Calculated properties

[r²SCAN+rVV10] (Zn, Hf) co-doped layered hexagonal AlN with 8.33% Zn and 8.33% Hf on the cation sites, layers held flat, clamped to the wurtzite phase's (0001) plane at 0% biaxial strain, one quasi-random Al40Zn4Hf4N48 cell: volume per cation = 19.59 Å³, c-to-a ratio = 1.431, mean in-plane stress (tensile positive) = -28.5 GPa
[ωB97M-V with measured sublimation enthalpies] reaction Ru(hfac)2(CO)2(g) + 18 H2O(g) → Ru(s) + 12 CO2(g) + 13 H2(g) + 12 HF(g), hfac: hexafluoroacetylacetonate (remark: this method missed its lab check): ΔH_rxn(298 K) = -0.08 eV
[r²SCAN+rVV10] Fe_5 cluster on the clean GaN(101̄0) surface, lowest form found, unreacted with the surface (remark: this method missed its lab check; the intact adatom is only metastable): cluster binding energy per atom vs. separated adatoms on the surface (positive = bound) = 0.71 eV
[HSE06 ΔSCF on r²SCAN+rVV10 geometries] hydroxylated monoclinic ZrO2(-111), with 4.5 bridging OH per nm², N atom (in C2H6NZr; bonded to 2 C and Zr) of the adsorbed product of the step O-H* + (O)2Zr(NMe2)2* → (O)3Zr(NMe2)* + HNMe2 (earlier: Zr(NMe2)4 binds at O-H and loses NMe2 as HNMe2, then the grafted group loses NMe2 as HNMe2 to another O-H), coverage 0.75 per nm² (remark: not checked against measurements; the product may have lower forms): N 1s XPS chemical shift referenced to nitrogen bonded to 2 C and Zr in gaseous tetrakis(dimethylamido)zirconium(IV) = -0.86 eV
[HISS] Cl on O's site in amorphous Ga-Zn oxide (Ga:Zn = 1:2), at an O site originally bonded to Ga at 1.86 Å, Ga at 1.88 Å, Zn at 1.96 Å (remark: a learned potential made the glass; not checked against measurements; one site in one model; includes a lasting rearrangement of the glass): reaction energy ΔE for V_O (charge 0) + ½Cl₂ → filled site (charge +1) with EF at the conduction band minimum (negative if favourable) = -1.61 eV, reaction energy ΔE for V_O (charge +2) + ½Cl₂ → filled site (charge +1) with EF at the conduction band minimum (negative if favourable) = -3.35 eV
[DFT (r2SCAN)] ZnO (P6₃mc), wurtzite structure, in tension along [2-1-13], other stresses relaxed: Zn-O bond length (most elongated bond of this type) under a tensile strain of 0% = 1.973 Å, Zn-O bond length (most elongated bond of this type) under a tensile strain of 1% = 1.975 Å, Zn-O bond length (most elongated bond of this type) under a tensile strain of 2.5% = 1.979 Å, Zn-O bond length (most elongated bond of this type) under a tensile strain of 5% = 1.985 Å, Zn-O bond length (most elongated bond of this type) under a tensile strain of 7.5% = 1.994 Å, Zn-O bond length (most elongated bond of this type) under a tensile strain of 10% = 2.006 Å
[ωB97M-V/SMD//B3LYP-D4] reaction in which H₂O₂ in water oxidizes the silicon–germanium bond of the SiGe model cluster SiH₂(GeH₃)-GeH₃, 6 further explicit waters, etchant at 1 mol/L, an alternative to the lowest path found, one-step oxidation (remark: this method missed its lab check; a structure keeps a stray imaginary mode; ωB97M-V's barriers for Ge and SiGe are far above those from measured etch rates): overall free-energy barrier ΔG‡ (25 °C, largest climb from the reactants or any earlier minimum) = 132.3 kJ mol⁻¹
[PBEsol ΔSCF on r²SCAN+rVV10 geometries] amorphous InGaZnO₄ bearing 6.9 OH groups per square nanometer, O atom (in ClHInO; bonded to H and In, and to Ga of the surface; donating an H bond to O) of the adsorbed product of the step O-InCl2* + H2O → O-InCl(OH)* + HCl (earlier: InCl3 monomer binds at O-H and loses Cl as HCl), coverage 0.86 per nm² (remark: its lab check passed, but had no case like this; one small patch, and a learned potential made the glass; the surface is metastable, as it has a lower form; the product may have lower forms): O 1s binding energy (referenced to the vacuum level of the adsorbate-free surface, calibrated to one measured line) = 535.82 eV, ΔBE(O 1s) vs. the substrate peak = 1.18 eV
[r²SCAN on r²SCAN+rVV10 geometries] hydroxylated (0001) surface of hexagonal La₂O₃ with 10.0 OH groups per nm², surface O atom (bonded to H and 3 La, and to Zr of the adsorbate; donating an H bond to O; 0.1 Å below the adsorbate-free surface's top heavy atom) beside the adsorbed product of the step O-Zr(NMe2)3* + H2O → O-Zr(NMe2)2(OH)* + HNMe2 (earlier: Zr(NMe2)4 binds at O-H and loses NMe2 as HNMe2), coverage 0.83 per nm² (remark: one of several forms of this termination; the surface is metastable, as it has a lower form; the product may have lower forms; a little less sure, as it converged slowly): O Bader charge (core-hole state, incl. hole charge) = -0.86 e
[DFT-PBEsol] W (Im-3m), ordered alloy with Pd on 1 of 16 W sites, neutral W15Pd cell of symmetry Pm-3m, in tension along [100], other stresses relaxed: true axial stress σt under 15% tensile strain = 21.6 GPa, true axial stress σt under 17.5% tensile strain = 19.4 GPa
[transition-state theory on ωB97M-V//r²SCAN+rVV10] hydroxylated α-Al₂O₃(0001) with 15.3 bridging OH/nm², reaction O-H* + (O)2BCl* → (O)3B* + HCl (later ligand exchange; following O-H* + BCl3 → O-BCl2* + HCl and then O-H* + O-BCl2* → (O)2BCl* + HCl; the grafted B is bonded to two O and one OH of the surface), 1.37 nm² cell (remark: r2SCAN+rVV10 missed its lab check on barriers; the products lie above the transition state): log10 k (k in s⁻¹) at 100 °C = 10.0, log10 k (k in s⁻¹) at 200 °C = 10.6, log10 k (k in s⁻¹) at 300 °C = 11.0, log10 k (k in s⁻¹) at 400 °C = 11.3
[RPBE] GB diffusion of Cu in the Σ5 (310)[001] symmetric tilt GB of fcc Al (remark: the same calculation in r2SCAN missed its lab check): activation energy for migration of the Cu–vacancy pair on Al sites along [001] = 0.61 eV, activation energy for migration of the Cu–vacancy pair on Al sites along [13̄0] = 0.74 eV, barrier to copper migration by an interstitial or interstitialcy mechanism along [001] = 0.54 eV, barrier to copper migration by an interstitial or interstitialcy mechanism along [13̄0] = 1.12 eV
[DFT (r2SCAN)] interstitial H in amorphous In-Ga-Sn oxide (In:Ga:Sn = 1:1:1), charge +1, as a hydroxyl whose O is bonded to Sn at 2.11 Å, In at 2.21 Å, with the next O 1.9 Å from H (remark: a learned potential made the glass; this method's wavenumbers just missed their lab check): O-H stretching vibration wavenumber without anharmonic correction = 3438 cm⁻¹, bond length d(O-H) = 0.981 Å, net atomic charge of H from Bader analysis = 0.62 e
[r²SCAN-D4//ωB97X-D3(BJ)] gas-phase dissociative ionization WOCl₄(py) + e⁻ → WCl₄(py) + O⁺ + 2 e⁻, py: pyridine (remark: not checked against measurements): Eth (thermochemical, 0 K) = 19.78 eV
[harmonic transition-state theory on optB88-vdW//rev-vdW-DF2] the reaction Hf(NH2)Br* → HfBr* + NH2* on Hf/N-terminated HfN(100) (remark: the same calculation in rev-vdW-DF2 missed its lab check on barriers): decadic logarithm of the forward rate coefficient in s⁻¹ at 200 °C = -3.4, decadic logarithm of the forward rate coefficient in s⁻¹ at 300 °C = -0.6, decadic logarithm of the forward rate coefficient in s⁻¹ at 400 °C = 1.4, log10 of the reverse reaction rate per site in s⁻¹ at unit coverages and 300 °C = 11.8
[rev-vdW-DF2 on r²SCAN+rVV10 geometries] single Ne atom on a freestanding 1H-WSe₂ monolayer with one Se vacancy in the top surface (remark: r2SCAN+rVV10 missed its lab check on the few such cases measured; new bonds form within the sheet): energy of the local minimum inside the opening referenced to the gas-phase species = 2.85 eV